Calculated properties

At the r2SCAN meta-GGA level, Mo2CrMn3 (R-3m) (-0.5% biaxial strain in the (0001) plane) shows a mean density of states in a window of roughly ±0.2 eV centred on EF of 1.372 states/eV per atom, a strain energy of 0.769 meV per atom and a direction-averaged in-plane stress σip (positive for tension) of -2.301 GPa.